Calculated properties

Task: estimate the LDA result for the point defect V_Ir (q = 0) (site 1 of 3) in Ir5Ta3 [Cmmm] (calculated in a cell of 32 atoms).
Answer: N(E) within ~0.4 eV of EF 0.701 states/eV per atom

Task: estimate the optB88-vdW result for the (001) surface of Ca4IrCu [C2/c] (8.0 Å film).
Answer: computed bandgap energy 0.0 eV